gas-phase reaction SiF3(OSiMe3) → SiF3 + OSiMe3 by a collision-limit estimate on PBE0-D3(BJ) (remark: not checked against measurements) -> upper-bound log10 k(p→∞) at 200 °C, with k in s⁻¹ -45.2, upper-bound log10 k(p→∞) at 300 °C, with k in s⁻¹ -33.9, upper-bound log10 k(p→∞) at 400 °C, with k in s⁻¹ -26.0
gas-phase reaction HfF4(C2H4) → HfF4 + C2H4 by a collision-limit estimate on CCSD(T)//PBE0-D3(BJ) (remark: not checked against measurements) -> upper-bound log10 k(p→∞) at 200 °C, with k in s⁻¹ 13.0
gas-phase reaction Nb(OMe)5 → Nb(OMe)4 + OMe by a collision-limit estimate on PBE0-D3(BJ) (remark: not checked against measurements) -> upper-bound log10 k(p→∞) at 200 °C, with k in s⁻¹ -19.6, upper-bound log10 k(p→∞) at 300 °C, with k in s⁻¹ -12.9, upper-bound log10 k(p→∞) at 400 °C, with k in s⁻¹ -8.2
the gas-phase reaction Sn(NMe2)3(OiPr) → Sn(NMe2)3 + OiPr by a collision-limit estimate on r2SCAN-D4//PBE0-D3(BJ) (remark: not checked against measurements) -> upper-bound log10 k(p→∞) at 200 °C, with k in s⁻¹ -9.5, upper-bound log10 k(p→∞) at 300 °C, with k in s⁻¹ -4.3, upper-bound log10 k(p→∞) at 400 °C, with k in s⁻¹ -0.7